When CsBaI3 (phase not stated) is measured, the density is 4.8 g/cm³ (single crystal, Eu-doped). According to r2SCAN+rVV10, CsBaI3 (Cmcm) has a density of 4.27 g/cm³, an energy above competing phases of 48 meV/atom and a cohesive energy of 3.42 eV/atom.